First-principles data

TASK on r²SCAN geometries gives InGaZnO4 (R3m) with Be on 25% of the Zn sites (3.1×10²¹ cm⁻³) (crystal with Ga and Zn in separate layers, periodic array of neutral dopants, at the undoped r2SCAN lattice, no spin-orbit coupling) (remark: the same calculation in HSE06 missed its lab check) a computed ΔE$_{g}$ on doping (host-like band edges) of 0.225 eV. TASK on r²SCAN geometries predicts that 3C-SiC (F-43m) at a substitutional Al doping level of 4.5×10²⁰/cm³ (0.926% of C sites) (periodic array of neutral dopants, at the undoped r2SCAN lattice, no spin-orbit coupling) (remark: not checked against measurements) has a computed ΔE$_{g}$ on doping (host-like band edges) of 0.077 eV. TASK on r²SCAN geometries predicts that 4H-SiC (P63mc) doped with 7.6×10²⁰ cm⁻³ Sn (1.56% of the Si sublattice) (periodic array of neutral dopants, site beside 4 C (hexagonal), at the undoped r2SCAN lattice, site symmetry 3m, no spin-orbit coupling) (remark: the same calculation in HSE06 missed its lab check; another form is close in energy, and other methods may prefer it) has a computed ΔE$_{g}$ on doping (host-like band edges) of -0.003 eV. r²SCAN gives B-doped 3C-SiC (F-43m) with 3.7% of the Si sites substituted (1.8×10²¹ cm⁻³) (periodic array of neutral dopants, at the undoped r2SCAN lattice, no spin-orbit coupling) (remark: the same calculation in HSE06 missed its lab check) a computed ΔE$_{g}$ on doping (host-like band edges) of -0.031 eV. r²SCAN predicts that InGaZnO$_{4}$ (R3m) containing 3.1×10²¹ cm⁻³ of Sr_Zn defects (25% of Zn sites) (crystal with Ga and Zn in separate layers, periodic array of neutral dopants, at the undoped r2SCAN lattice, no spin-orbit coupling) (remark: the same calculation in HSE06 missed its lab check) has a computed ΔE$_{g}$ on doping (host-like band edges) of 0.434 eV. LAK on r²SCAN geometries predicts that SiGe (F-43m) with Sn on 6.25% of the Si sites (1.5×10²¹ cm⁻³) (ordered alloy, periodic array of neutral dopants, at the undoped r2SCAN lattice, no spin-orbit coupling) (remark: the same calculation in HSE06 missed its lab check) has a computed ΔE$_{g}$ on doping (host-like band edges) of -0.070 eV. r²SCAN predicts that GaAs (F-43m) with N on 3.12% of the As sites (6.9×10²⁰ cm⁻³) (periodic array of neutral dopants, at the undoped r2SCAN lattice, no spin-orbit coupling) (remark: the same calculation in HSE06 missed its lab check) has a computed ΔE$_{g}$ on doping (host-like band edges) of -0.529 eV. LAK on r²SCAN geometries gives 3C-SiC (F-43m) at a substitutional Bi doping level of 7.6×10²⁰/cm³ (1.56% of Si sites) (periodic array of neutral dopants, at the undoped r2SCAN lattice, no spin-orbit coupling) (remark: the same calculation in HSE06 missed its lab check) a computed ΔE$_{g}$ on doping (host-like band edges) of -0.015 eV. LAK on r²SCAN geometries gives C2/m β-Ga$_{2}$O$_{3}$ with 1.67% Mo substitution on the Ga sublattice (6.3×10²⁰ dopants/cm³) (periodic array of neutral dopants, site beside 6 O, at the undoped r2SCAN lattice, no spin-orbit coupling) (remark: not checked against measurements; other states lie between the host-like edges) a computed ΔE$_{g}$ on doping (host-like band edges) of 0.067 eV. LAK on r²SCAN geometries predicts that β-Ga2O3 (C2/m) with Hf on 4.17% of the Ga sites (1.6×10²¹ cm⁻³) (periodic array of neutral dopants, site beside 6 O, at the undoped r2SCAN lattice, site symmetry m, no spin-orbit coupling) (remark: the same calculation in HSE06 missed its lab check) has a computed ΔE$_{g}$ on doping (host-like band edges) of 0.118 eV. LAK on r²SCAN geometries gives In$_{2}$O$_{3}$ (Ia-3) doped on In sites at an atomic ratio W/(W + In) = 6.25% (1.9×10²¹ cm⁻³) (periodic array of neutral dopants, site beside 6 O, at the undoped r2SCAN lattice, site symmetry 2, no spin-orbit coupling) (remark: the same calculation in HSE06 missed its lab check; another form is close in energy, and other methods may prefer it) a computed ΔE$_{g}$ on doping (host-like band edges) of 0.170 eV. TASK on r²SCAN geometries predicts that In2O3 (Ia-3) with Ta on 3.12% of the In sites (9.5×10²⁰ cm⁻³) (periodic array of neutral dopants, site beside 6 O, at the undoped r2SCAN lattice, site symmetry 2, no spin-orbit coupling) (remark: the same calculation in HSE06 missed its lab check; another form is close in energy, and other methods may prefer it) has a computed ΔE$_{g}$ on doping (host-like band edges) of -0.003 eV. LAK on r²SCAN geometries gives 4H-SiC (P63mc) with Sb on 0.781% of the Si sites (3.8×10²⁰ cm⁻³) (periodic array of neutral dopants, site beside 4 C (hexagonal), at the undoped r2SCAN lattice, site symmetry 3m, no spin-orbit coupling) (remark: the same calculation in HSE06 missed its lab check; another form is close in energy, and other methods may prefer it) a computed ΔE$_{g}$ on doping (host-like band edges) of -0.034 eV. LAK on r²SCAN geometries gives Bi-substituted GaAs (F-43m, As-site dopant fraction 6.25%, dopant concentration 1.4×10²¹ cm⁻³) (periodic array of neutral dopants, at the undoped r2SCAN lattice, no spin-orbit coupling) (remark: the same calculation in HSE06 missed its lab check) a computed ΔE$_{g}$ on doping (host-like band edges) of -0.143 eV. TASK on r²SCAN geometries gives SiGe (F-43m) with Pb on 6.25% of the Si sites (1.5×10²¹ cm⁻³) (ordered alloy, periodic array of neutral dopants, at the undoped r2SCAN lattice, no spin-orbit coupling) (remark: the same calculation in HSE06 missed its lab check) a computed ΔE$_{g}$ on doping (host-like band edges) of -0.117 eV. TASK on r²SCAN geometries gives heavily scandium-doped β-Ga$_{2}$O$_{3}$ (C2/m) with dopants occupying 4.17% of the gallium sites (1.6×10²¹ atoms/cm³) (periodic array of neutral dopants, site beside 6 O, at the undoped r2SCAN lattice, site symmetry m, no spin-orbit coupling) (remark: the same calculation in HSE06 missed its lab check) a computed ΔE$_{g}$ on doping (host-like band edges) of 0.162 eV. r²SCAN predicts that InGaZnO$_{4}$ (R3m) containing 1.4×10²¹ cm⁻³ of Ti_Zn defects (11.1% of Zn sites) (crystal with Ga and Zn in separate layers, periodic array of neutral dopants, at the undoped r2SCAN lattice, no spin-orbit coupling) (remark: the same calculation in HSE06 missed its lab check; dopant states pin the Fermi level, so the carrier count is an estimate) has a computed ΔE$_{g}$ on doping (host-like band edges) of 0.179 eV. r²SCAN predicts that Si-substituted InP (F-43m, P-site dopant fraction 6.25%, dopant concentration 1.2×10²¹ cm⁻³) (periodic array of neutral dopants, at the undoped r2SCAN+rVV10 lattice, no spin-orbit coupling) (remark: the same calculation in HSE06 missed its lab check) has a computed ΔE$_{g}$ on doping (host-like band edges) of -0.063 eV. r²SCAN predicts that tetragonal SnO$_{2}$ (P42/mnm) with 4.17% of the Sn atoms replaced by Zr (1.1×10²¹ cm⁻³) (periodic array of neutral dopants, at the undoped r2SCAN lattice, no spin-orbit coupling) (remark: the same calculation in HSE06 missed its lab check) has a computed ΔE$_{g}$ on doping (host-like band edges) of 0.189 eV. TASK on r²SCAN geometries predicts that ZnO (P63mc) with Nb on 2.78% of the Zn sites (1.2×10²¹ cm⁻³) (periodic array of neutral dopants, at the undoped r2SCAN lattice, site symmetry m, no spin-orbit coupling) (remark: the same calculation in HSE06 missed its lab check; another form is close in energy, and other methods may prefer it) has a computed ΔE$_{g}$ on doping (host-like band edges) of -0.013 eV. TASK on r²SCAN geometries predicts that C2/m β-Ga$_{2}$O$_{3}$ with 2.5% Si substitution on the Ga sublattice (9.5×10²⁰ dopants/cm³) (periodic array of neutral dopants, site beside 4 O, at the undoped r2SCAN lattice, no spin-orbit coupling) (remark: the same calculation in HSE06 missed its lab check) has a computed ΔE$_{g}$ on doping (host-like band edges) of -0.029 eV. r²SCAN on r²SCAN+rVV10 geometries predicts that 2H-stacked WSe$_{2}$ (P63/mmc) in which tantalum substitutes for 2% of the tungsten atoms (impurity density 3.2×10²⁰ cm⁻³) (bulk layered crystal, periodic array of neutral dopants, at the undoped r2SCAN+rVV10 lattice, no spin-orbit coupling) (remark: the same calculation in HSE06 missed its lab check) has a computed ΔE$_{g}$ on doping (host-like band edges) of -0.024 eV. TASK on r²SCAN geometries gives InAs (F-43m) with Sc on 6.25% of the In sites (1.1×10²¹ cm⁻³) (periodic array of neutral dopants, at the undoped r2SCAN+rVV10 lattice, no spin-orbit coupling) (remark: the same calculation in HSE06 missed its lab check) a computed ΔE$_{g}$ on doping (host-like band edges) of 0.382 eV. HSE06 on r²SCAN geometries gives tetragonal SnO$_{2}$ (P42/mnm) with 3.12% of the O atoms replaced by F (1.7×10²¹ cm⁻³) (periodic array of neutral dopants, at the undoped r2SCAN lattice, no spin-orbit coupling) (remark: this method missed its lab check) a computed ΔE$_{g}$ on doping (host-like band edges) of -0.219 eV. LAK on r²SCAN geometries gives 1.85 at.% Ga-substituted Ge (Fd-3m, impurity density 8.1×10²⁰ cm⁻³) (periodic array of neutral dopants, at the undoped r2SCAN lattice, no spin-orbit coupling, conduction band edge taken at L) (remark: the same calculation in HSE06 missed its lab check) a computed ΔE$_{g}$ on doping (host-like band edges) of -0.049 eV. r²SCAN predicts that 1.85 at.% Bi-substituted Ge (Fd-3m, impurity density 8.1×10²⁰ cm⁻³) (periodic array of neutral dopants, at the undoped r2SCAN lattice, no spin-orbit coupling, conduction band edge taken at L) (remark: the same calculation in HSE06 missed its lab check; the band edge that is followed isn't the host's outermost in this method) has a computed ΔE$_{g}$ on doping (host-like band edges) of -0.043 eV. TASK on r²SCAN geometries predicts that In$_{2}$O$_{3}$ (Ia-3) doped with lanthanum to 9.5×10²⁰ cm⁻³ (3.12% of the indium sites) (periodic array of neutral dopants, site beside 6 O, at the undoped r2SCAN lattice, site symmetry 2, no spin-orbit coupling) (remark: the same calculation in HSE06 missed its lab check; another form is close in energy, and other methods may prefer it) has a computed ΔE$_{g}$ on doping (host-like band edges) of 0.131 eV. TASK on r²SCAN geometries gives SiGe (space group F-43m) doped with 7.3×10²⁰ cm⁻³ Ga occupying 3.12% of the Ge sublattice (ordered alloy, periodic array of neutral dopants, at the undoped r2SCAN lattice, no spin-orbit coupling) (remark: the same calculation in HSE06 missed its lab check) a computed ΔE$_{g}$ on doping (host-like band edges) of -0.055 eV. r²SCAN predicts that GaAs (space group F-43m) doped with 3.4×10²⁰ cm⁻³ N occupying 1.56% of the As sublattice (periodic array of neutral dopants, at the undoped r2SCAN lattice, no spin-orbit coupling) (remark: the same calculation in HSE06 missed its lab check) has a computed ΔE$_{g}$ on doping (host-like band edges) of -0.406 eV. TASK on r²SCAN geometries predicts that Si3Ge (P-4m2) with In on 6.25% of the Ge sites (7.5×10²⁰ cm⁻³) (ordered alloy, periodic array of neutral dopants, at the undoped r2SCAN lattice, no spin-orbit coupling) (remark: the same calculation in HSE06 missed its lab check) has a computed ΔE$_{g}$ on doping (host-like band edges) of -0.110 eV. HSE06 on r²SCAN geometries predicts that GaAs (F-43m) with Te on 6.25% of the As sites (1.4×10²¹ cm⁻³) (periodic array of neutral dopants, at the undoped r2SCAN lattice, no spin-orbit coupling) (remark: this method missed its lab check) has a computed ΔE$_{g}$ on doping (host-like band edges) of 0.056 eV. LAK on r²SCAN geometries predicts that SnO2 (P42/mnm) with Ta on 3.12% of the Sn sites (8.6×10²⁰ cm⁻³) (periodic array of neutral dopants, at the undoped r2SCAN lattice, no spin-orbit coupling) (remark: the same calculation in HSE06 missed its lab check) has a computed ΔE$_{g}$ on doping (host-like band edges) of 0.080 eV.